Computed values

ωB97X-D3(BJ) gives the gas-phase protolysis RhCp(CO)2 + CH3C(O)OH → Rh(CH3C(O)O)(CO)2 + CpH a Rh-O bond length in the first product (bond formed by the reaction) of 2.09 Å, a Mayer bond order of the new Rh-O bond in the first product of 0.86, a partial atomic charge (Hirshfeld) on Rh in product 1 of 0.27 e, a length of the newly formed H–C bond in the second product of 1.11 Å and a Mayer bond index for the H-C bond formed in the second product of 0.92.